PBEsol gives Al3PAsSb (space group Cm) (at p = 0.5 GPa) a calculated minimum direct band gap of 0.746 eV.
PET-MAD-S 1.6 (machine-learned potential) predicts that In3GaN2As2 (space group P3m1) has a minimum optical phonon frequency ω_min at the Γ point (imaginary modes negative) of 46.92 cm^-1.
r²SCAN+rVV10 gives Pt5Ru (space group Cmmm) a density of states within about 0.2 eV of the Fermi energy of 1.465 states/eV per atom.
r²SCAN+D3(BJ) predicts that RbCs5Cl2Br4 (space group C2/m) has an E_form of -2.21 eV atom⁻¹.
HSE06 predicts that TaFeO4 (space group I-4m2) (under biaxial strain of -1.2% in the (001) plane) has a longest Ta–neighbour distance in the first coordination sphere of 1.996 angstrom and an ε_zz (z normal to the (001) plane) of 1.749 %.
PBEsol gives BaSrNI (space group P-3m1) (remark: doubtful) a one-third of the trace of the high-frequency dielectric tensor of 6.040 and a direction-averaged n(0) of 2.458.
SOGGA11 predicts that ordered W0.5Mo2.5Al (space group P-4m2) has a volume per atom of 15.2 Å^3/atom.
PBEsol predicts that cubic HfSnO3 has a volume per atom of 13.8 Å^3/atom.
HISS gives PdNiCo4Y6 (space group I4/mmm) a magnetic moment of 0.21 μB/atom.
r²SCAN gives Sn3Si5 (space group R3m) a lattice parameter a of 4.152 angstrom, a c of 40.79 angstrom, a theoretical density of 4.061 g/cm3, a ⟨d_NN⟩ of 2.504 angstrom, a minimum first-shell distance around Sn of 2.566 angstrom and a longest Sn–neighbour distance in the first coordination sphere of 2.612 angstrom.
PBEsol predicts that W3TaB4 (space group Pmm2) has an E_form of -0.54 eV atom⁻¹.
PBEsol predicts that ordered Zn0.5Hg0.5Te (space group Pmn21) (at p = 1 GPa) (remark: without LO-TO splitting) has a highest-frequency Γ mode without LO–TO splitting of 186 cm^-1.
LAK gives Al6Ti3ZrHf2 (space group C2/m) (remark: doubtful: it includes the strain energy of another functional's geometry) an E_form of -0.41 eV atom⁻¹.
PBEsol gives TaNa3Se4 (space group I-42m) an E_form of -0.89 eV atom⁻¹.
HSE12s+SOC gives PdLaGeN (space group P4/nmm) a calculated energy band gap of 0.00 eV.
PBEsol gives In4Au4Sc2YLa (space group C2/m) an E_form of -0.68 eV atom⁻¹.